Computed values

| Crystal | Space group | Case | Functional | Calculated band gap [eV] |
|---|---|---|---|---|
| WIrCoCu | F-43m | at 4 GPa | DFT-HSE06 | 0.00 |
| Cd2Hg3ZnS6 | Cm | at 8 GPa | DFT-HSE06 | 1.55 |
| Sn3HfO8 | No. 21 | lattice parameters set to Sn3GeO8 values | DFT-r2SCAN | 3.77 |
| NaLi2AgI4 | Aem2 | - | DFT-HSE06 | 4.01 |